Simulation summary

compound, symmetry, system, method, remark, result
AuAl2, Fm-3m, "isolated 0.35 nm thick (111) slab, atomic layers: 3, termination: Al on Au (both faces), unrelaxed first interlayer spacing: 0.87 Å, temperature: 300 K, current direction: [10-1]", DFT (r2SCAN), not checked against measurements, ballistic conductance normalised to width 4.61 G₀/nm; Sharvin conductance per unit area 1.03 ×10¹⁵ S/m²; ballistic conductance per area normalized to the bulk value 1.45; conductivity normalised by its bulk value at the same constant τ 1.35
Ni2Si, Pnma, "free-standing 0.74 nm thick (010) film, 4 atomic layers, 300 K, current along [001]", DFT (r2SCAN), not checked against measurements, ballistic Landauer conductance per unit width at μ − EF = -0.2 eV 4.69 G₀/nm; ballistic Landauer conductance per unit width at μ − EF = -0.1 eV 4.77 G₀/nm; ballistic Landauer conductance per unit width at μ − EF = +0.1 eV 6.70 G₀/nm; ballistic Landauer conductance per unit width at μ − EF = +0.2 eV 6.79 G₀/nm
Os2Al3, I4/mmm, "isolated 3.09 nm thick (101) slab, 51 atomic planes, both surfaces truncated at the Al plane 0.59 Å above the next Al plane, current in the [1-1-1] direction at 300 K", DFT (r2SCAN), "not checked against measurements; magnetic here, unlike the bulk, perhaps spuriously; functionals differ widely on its moments", ballistic Landauer conductance per unit width at μ − EF = -0.2 eV 10.1 G₀/nm; ballistic Landauer conductance per unit width at μ − EF = -0.1 eV 8.09 G₀/nm; ballistic Landauer conductance per unit width at μ − EF = +0.1 eV 7.84 G₀/nm; ballistic Landauer conductance per unit width at μ − EF = +0.2 eV 7.32 G₀/nm
TaC, Fm-3m, "isolated 0.39 nm thick (111) slab, 3 atomic planes, both outermost planes Ta, [1-21] transport at 300 K", RPBE on rescaled r2SCAN geometries, not checked against measurements, ballistic Landauer conductance per unit width at μ − EF = -0.2 eV 6.44 G₀/nm; ballistic Landauer conductance per unit width at μ − EF = -0.1 eV 5.14 G₀/nm; ballistic Landauer conductance per unit width at μ − EF = +0.1 eV 4.08 G₀/nm; ballistic Landauer conductance per unit width at μ − EF = +0.2 eV 4.42 G₀/nm
CoSi, P213, "free-standing 1.75 nm thick (100) film, 32 atomic layers, both faces Co/Si-terminated and cut 0.87 Å above the next Co/Si layer, with 5.2 F atoms/nm² adsorbed in an ordered layer on the top face, 300 K, current along the less conductive in-plane <100> axis", RPBE on rescaled r2SCAN geometries, not checked against measurements; functionals differ widely on its moments, ballistic conductance normalised to width 3.69 G₀/nm; Sharvin conductance per unit area 0.161 ×10¹⁵ S/m²; ballistic conductance per area normalized to the bulk value 2.13; conductivity normalised by its bulk value at the same constant τ 1.59; majority-spin ballistic conductance fraction G_maj/(G_maj + G_min) 54 %; ballistic conductance ratio G/G_clean (same crystallographic direction) 0.892
Ag, Fm-3m, "isolated 1.19 nm thick (111) slab, 5-atomic-layer slab, ordered N adsorption on the top side at a coverage of 6.9 × 10¹⁴ atoms/cm², conduction along [10-1] at 300 K", RPBE on rescaled r2SCAN geometries, not checked against measurements; functionals differ widely on its moments, ballistic conductance normalised to width 7.61 G₀/nm; Sharvin conductance per unit area 0.485 ×10¹⁵ S/m²; ballistic conductance per area normalized to the bulk value 0.560; conductivity normalised by its bulk value at the same constant τ 0.368; majority-spin ballistic conductance fraction G_maj/(G_maj + G_min) 47 %; ballistic conductance ratio G/G_clean (same crystallographic direction) 0.553
HfN, Fm-3m, "isolated 0.65 nm thick (111) slab, 5 atomic planes, both outermost planes Hf, [10-1] transport at 300 K", RPBE on rescaled r2SCAN geometries, not checked against measurements; very sensitive to the Fermi level, ballistic conductance normalised to width 5.18 G₀/nm; Sharvin conductance per unit area 0.610 ×10¹⁵ S/m²; ballistic conductance per area normalized to the bulk value 0.540; conductivity normalised by its bulk value at the same constant τ 0.200; majority-spin ballistic conductance fraction G_maj/(G_maj + G_min) 28 %
WSi2, I4/mmm, "isolated 1.14 nm thick (110) slab, 5-atomic-layer slab, ordered N adsorption on the top side at a coverage of 5.6 × 10¹⁴ atoms/cm², conduction along [1-10] at 300 K", RPBE on rescaled r2SCAN geometries, not checked against measurements, ballistic Landauer conductance per unit width at μ − EF = -0.2 eV 6.26 G₀/nm; ballistic Landauer conductance per unit width at μ − EF = -0.1 eV 5.88 G₀/nm; ballistic Landauer conductance per unit width at μ − EF = +0.1 eV 6.29 G₀/nm; ballistic Landauer conductance per unit width at μ − EF = +0.2 eV 5.37 G₀/nm